DFT results

Crystal & Symmetry & Case & Method & Remark & Result \\
\hline
pyrite-type MgO$_{2}$ & - & - & r2SCAN+D3(BJ) & - & static ε$_{r}$ 6.2 \\
LaGaSe$_{2}$ & R-3m & - & GGA-PBEsol & - & enthalpy of formation -1.25 eV per atom \\
NbW$_{3}$Ti$_{2}$C$_{3}$ & P3m1 & on the lattice of NbW3Mo2C3 & GGA-PBEsol & - & DOS within ~0.2 eV of E$_{F}$ 0.426 states/eV per atom \\
LiVTe$_{2}$ & P6$_{3}$/mmc & +2% biaxial strain in the (0001) plane & LDA & - & V/N 20.6 Å3/atom \\
Sn$_{5}$PbAs$_{6}$ & Cm & - & HSE06+D3(BJ) & doubtful: the gap is so narrow that the bands may be inverted & harmonic mean of the directional hole effective masses 0.301 m_0 \\
CuNb$_{2}$S$_{5}$O & P1 & - & GGA-PBEsol & without LO-TO splitting & maximum zone-center phonon frequency (no LO-TO splitting) 651 cm⁻¹ \\
Ga$_{5}$AlP$_{4}$Sb$_{2}$ & Pmm2 & - & PBE0 & - & calculated E$_{g}$ (direct) 1.740 eV \\
SnGe$_{2}$Sb$_{2}$Te$_{6}$ & R3m & - & rVV10 & - & DOS within ~0.4 eV of E$_{F}$ 0.259 states/eV per atom; Hill-averaged shear modulus G$_{H}$ 17.56 GPa; Hill Young's modulus E$_{H}$ 44.58 GPa; elastic tensor component C$_{11}$ 64.22 GPa; elastic tensor component C$_{12}$ 23.90 GPa; elastic tensor component C$_{13}$ 21.83 GPa \\